Simulation summary

cubic barium calcium tungstate by MACE-MPA-0 (machine-learned potential) -> lowest optical phonon at the zone centre (negative if imaginary) -90.01 cm⁻¹